Computed values

formula & symmetry & case & theory & ionization potential [eV] \\
\hline
PbBrI (100) & Pnma, orthorhombic & thickness t = 8.7 Å & GGA-PBEsol & 5.66 \\
BaTa₂O₆ (110) & C2/m, monoclinic & thickness t = 14.3 Å & SG4 & 6.40 \\
BaSrBiAt (112̄0) & R3m, rhombohedral & thickness t = 5.0 Å & rMS-RPBEl & 3.42 \\
LuTlPo₂ (112̄0) & R3̄m, rhombohedral & thickness t = 6.6 Å & r²SCAN & 4.34 \\
CaV₂O₆ (001) & C2/c, monoclinic & thickness t = 11.1 Å & HSE12 & 8.32 \\
GeP & R3̄m, rhombohedral & 2D sheet, 2 monolayers & HSE06+D3(BJ) & 5.60 \\
CaAg2GeS4 & I222 & (100) surface, 16.9 Å film & r2SCAN+D3(BJ) & 5.35 \\
InGaP₂ (112̄0) & R3̄m, rhombohedral & thickness t = 9.9 Å & GGA-PBEsol & 4.82 \\